Calculated properties

Compound	Theory	Shortest Ta–Al bond length between adsorbate and surface [Å]	Maximum Ta–C bond distance in the adsorbate [Å]	Longest intra-adsorbate C-C bond length [Å]
TaCp adsorbed on Al-terminated Al3Ta(110)	rev-vdW-DF2	2.63	2.43	1.44